compound & space group & system & method & remark & result \\
\hline
4H-SiC & P63mc & interstitial Fe, 4H polytype, neutral, 2 unpaired electrons, 1e20 defects/cm³, averaged over directions & r²SCAN + T-matrix and Boltzmann transport & this method missed its lab check; leaves out scattering by the defect's spin or reorientation; rough, as an atom is too loosely held to be harmonic & reduction of the lattice thermal conductivity at 300 K 66 %; added thermal resistivity at 300 K 4.5 m K/kW \\
amorphous mixed oxide of indium, gallium and zinc in the atomic proportions 3:1:2 & - & O atom (bonded to 2 In and 1 Ga; 3.92 Å from the defect) at interstitial H (charge -1; as a hydroxyl; nearest metals In at 2.6 Å, In at 2.7 Å, In at 3.0 Å, In at 3.0 Å and In at 3.1 Å) & r2SCAN & not checked against measurements; a learned potential made the glass; the structure isn't a minimum in HSE06; it may ionize in a larger cell; metals trap two of the electrons, and in HSE06 such forms are almost never as stable as charge +1; includes a lasting rearrangement of the glass; without the cell's charged background, about 0.2 eV higher per unit of positive charge; with the core hole its sign may differ & initial-state O 1s binding-energy shift (relative to its element's mean in the defect-free film) -0.11 eV; initial-state O 1s binding-energy shift (relative to the same atom without the defect) -0.24 eV \\
amorphous ternary oxide containing indium and zinc in a mole ratio of 1 to 3 & - & O atom (bonded to 2 In and 2 Zn; 3.64 Å from the defect) at an O vacancy (charge 0; the missing O was bonded to 1 In and 3 Zn; nearest metals Zn at 1.7 Å, In at 1.9 Å, Zn at 1.9 Å, Zn at 2.2 Å and Zn at 3.0 Å) & LAK on r²SCAN geometries & such values missed their lab check; a learned potential made the glass; it may ionize in a larger cell & quadrupole coupling C_Q of ¹⁷O 3.24 MHz \\
gas-phase reaction HfF(OMe)3 → Hf(OMe)3 + F & - & - & a collision-limit estimate on ωB97M(2)//PBE0-D3(BJ) & not checked against measurements & log10 of an upper bound on the high-pressure rate constant in s⁻¹ (200 °C) -53.5; log10 of an upper bound on the high-pressure rate constant in s⁻¹ (300 °C) -40.8; log10 of an upper bound on the high-pressure rate constant in s⁻¹ (400 °C) -31.9 \\